Calculated properties

Ru3WCu2Ti2 (#99); rMS-RPBEl; E_form -0.09 eV/atom
FeRhAu (P4/nmm); r²SCAN (remark: doubtful: it relaxed to a cell whose proportions differ from the given one's by over 8%); E_form -0.02 eV/atom
Ga2Cd (#139); r²SCAN; E_form 0.13 eV/atom
Au2Ca (#191); RPA@r2SCAN; E_form -0.65 eV/atom
ZrHfSc6 (#25); GGA-PBEsol; E_form 0.01 eV/atom
double perovskite RuLuBa2O6, initially R-3; GGA-PBEsol (remark: not the ground state); E_form -2.59 eV/atom
Sn2SeTe (#31); rev-vdW-DF2; E_form -0.37 eV/atom
Cd3Ni2Zr (#191); GGA-PBEsol; E_form 0.06 eV/atom
TiBaP2 (#166); r²SCAN; E_form -1.10 eV/atom
InPd3AuNi (#187); PET-OMat-S (machine-learned potential); E_form -0.17 eV/atom
Sn4AgPt3Ba2 (#115); PET-OMat-S (machine-learned potential); E_form -0.69 eV/atom
Hg8SeTe7 (#42); GGA-PBEsol; E_form -0.13 eV/atom
AlCuMg2Se4 (#121); PET-OMat-S (machine-learned potential); E_form -0.93 eV/atom
NaClF6 (#148); HSE; E_form -0.99 eV/atom
CuMoZr6 (#47); HSE; E_form 0.00 eV/atom
Y2BaS2 (#139); GGA-PBEsol; E_form -1.38 eV/atom
Mg2CaS3 (#12); HSE; E_form -1.81 eV/atom
SnGeO4 (#82); GGA-PBEsol; E_form -1.49 eV/atom
TiCoScSi2 (#12); SCAN+rVV10 (remark: doubtful: it includes the strain energy of another functional's geometry); E_form -0.79 eV/atom
HfZr3Mo2Si4 (Immm); HSE (remark: doubtful: it includes the strain energy of another functional's geometry); E_form -0.88 eV/atom
TaInP2O8 (#12); GGA-PBEsol; E_form -2.32 eV/atom
Sn2NbPbO6 (P4mm); HSE (remark: doubtful: it includes the strain energy of another functional's geometry); E_form -1.68 eV/atom
Mg3S2Se (#8); DFT-LDA; E_form -1.44 eV/atom
Y3GeC (#221); HSE; E_form -0.68 eV/atom